Computed values

With r²SCAN+rVV10, we obtain for the reaction Se-Se + CH3OH → Se-OCH3 + H-Se of one molecule with one Se-Se bond in amorphous-phase GeSe2 (at one 2.34 Å bond picked as typical, with the attacked Se bonded to 1 Se and 1 Ge, and the leaving Se to 1 Se and 1 Ge at an angle of 98° to the bond, at the transition state) (remark: a learned potential made the glass; other bonds change too) a q_Bader(attacked Se) of 0.15 e, a leaving Se Bader charge of -0.50 e, a Bader charge of the oxygen from the molecule of -1.04 e and a net atomic charge of the transferred H from Bader analysis of 0.36 e.